{"formula": "TaS2", "case": "sheet, two layers, parallel, S over S", "xc": "GGA-PBEsol", "mean density of states in a window of roughly ±0.2 eV centred on E_F [states/eV per atom]": 0.728}
{"formula": "NbS2", "case": "sheet, two layers, turned 180°, S over S", "xc": "vdW-DF-cx", "mean density of states in a window of roughly ±0.2 eV centred on E_F [states/eV per atom]": 0.840}